Simulation summary

crystal; symmetry; system; functional; result
RhPtSb2; P-3m1; 121Sb Mössbauer spectrum; r²SCAN; "isomer shift against InSb (Sb) 0.50 mm/s; quadrupole coupling (Sb) -2.93 mm/s; field gradient Vzz (Sb) 6.68 ×10²¹ V/m²; field gradient's asymmetry (Sb) 0.00"
Fe6ZnAl; Amm2; -; r²SCAN; theoretical band gap 0.00 eV
FeB12H12; P-1; -; r2SCAN+rVV10; "electron density of states mass 13 m_e; effective density of conduction states at 300 K 1.2e+21 per cm³; distance to the next conduction band of its spin 0.00 eV; hole mass 13 m_e; hole density of states mass 17 m_e; effective density of valence states at 300 K 1.8e+21 per cm³"
La2Zn7In; P-4m2; -; r²SCAN; "permittivity at 633 nm (ε1) -2.2; permittivity at 633 nm (ε2) 19"
AgTeSe4; P2/c; -; r2SCAN+rVV10; "plasma frequency 2.12 eV; rms Fermi velocity 3.69 ×10⁵ m/s; resistivity times mean free path 43.2 ×10⁻¹⁶ Ω m²; lowest plasma frequency 1.53 eV; highest plasma frequency 2.73 eV; resistivity times mean free path along best axis 26.8 ×10⁻¹⁶ Ω m²"
NaGa(NH2)4; P21/c; -; r2SCAN+rVV10; "electrons per atom (filled shells, Ga 4s) 0.8; band centre from the valence band top (filled shells, Ga 4s) -7.11 eV; electrons per atom (filled shells, Ga 4p) 1.0; band centre from the valence band top (filled shells, Ga 4p) -2.87 eV; electrons per atom (filled shells, N 2p) 4.4; band centre from the valence band top (filled shells, N 2p) -3.03 eV"
CsLiSnS2; C2/m; -; r2SCAN+rVV10 shifted to the HSE06 gap; "refractive index at 589 nm (along a) 2.30; refractive index at 589 nm (along b) 2.43; refractive index at 589 nm (perpendicular to the ab plane) 2.79"
YbMgTl2; Fm-3m; -; r²SCAN; "nearest neighbours (Mg–Tl) 3.20 Å; nearest neighbours (Yb–Tl) 3.20 Å"
Y4PTe3; Cmmm; -; r2SCAN+rVV10; "interband ε2 (0.5 eV) 37; interband ε2 (0.75 eV) 12; interband ε2 (1 eV) 14; interband ε2 (1.25 eV) 14; interband ε2 (1.5 eV) 8.3; interband ε2 (2 eV) 4.6"
C12H16F4O4; P-1; -; r2SCAN+rVV10; "mean Bader basin volume (C) 6.7 Å³; mean Bader basin volume (H) 5.8 Å³; mean Bader basin volume (O) 15.6 Å³; mean Bader basin volume (F) 15.1 Å³"
NaCoNbSe3; P21/m; -; HSE; theoretical band gap 0.98 eV
Cs2MgPu2S6; C2/m; -; r2SCAN+rVV10; "electron density of states mass 15 m_e; effective density of conduction states at 300 K 1.4e+21 per cm³; distance to the next conduction band of its spin 0.00 eV; distance to the conduction bottom of the other spin 1.24 eV; hole mass 3.5 m_e; hole density of states mass 2.5 m_e"